DFT results

Q: What does r2SCAN0 give for CaB3O3(OH)5·4H2O (P21/c)?
A: The computed band gap is 8.0 eV.

Task: estimate the optB86b-vdW result for Na₂SO₃ (P-3, no. 147).
Answer: computed least direct gap 5.19 eV

Q: What does revPBE give for Ni₃(BO₃)₂ kotoite?
A: The electronic permittivity is 6.10.

Task: estimate the revPBE+D3 result for beta-Ga₂O₃.
Answer: formation energy -1.8 eV/atom
In experiments on Ga2O3 (C2/m), the formation enthalpy is -1105 kJ/mol.

Task: estimate the PBE0 result for ScSI (Pmmn, no. 59).
Answer: volume 33 Å³/atom

Q: What does LAK give for gamma-Ge3N4 (Fd-3m)?
A: The volume is 10 Å³/atom.

Task: estimate the BEEF-vdW result for delta-NaAsSe₂.
Answer: formation energy -0.6 eV/atom

Q: What does HSE06+D3 give for NaCl-type KBr?
A: The bulk modulus is 18 GPa.
In the lab, it shows a bulk modulus of 14.64 GPa (NaCl structure, ultrasonic).